DFT results

## InGaAl2Sb4 in Amm2, Ge_Ga (site 2 of 2), substituted fraction x = 1/4
LDA results
remark: doubtful: it includes the strain energy of another functional's geometry
substitution energy: 1.0 eV

## MgPb3S4 in R-3m
HSE06 results
calculated band gap: 0.8 eV

## Ba2Pd6SiP in R-3m, P_i⁰, calculated in a cell of 30 atoms
HSE12s results
density of states within about 0.4 eV of the Fermi level: 0.274 states/eV per atom

## Ga4B3As7 in Cm, Zn_Ga (site 3 of 4), substituted fraction x = 1/12
HSE06 results
remark: doubtful
net spin moment of the cell: 0.000 μB
largest spin moment on one atom: 0.000 μB

## Hf2ZrAgN in P4/mmm, V_Ag⁰, calculated in a cell of 30 atoms
r2SCAN+SOC results
density of states within about 0.4 eV of the Fermi level: 0.721 states/eV per atom

## MnCoPt2Ni2 in P2/m, (110) surface, 13.7 Å slab
r2SCAN+rVV10 results
net moment: 1.4 μB/atom

## Sc4HfN4 in I4/m
r2SCAN results
density of states within about 0.4 eV of the Fermi level: 0.322 states/eV per atom

## Zr2Si in P-62m, (10-10) surface, 12.7 Å slab
HSE06 results
calculated band gap: 0.0 eV
measured: bulk Zr2Si (tetragonal, I4/mcm): band gap = 0 eV (metallic, no gap)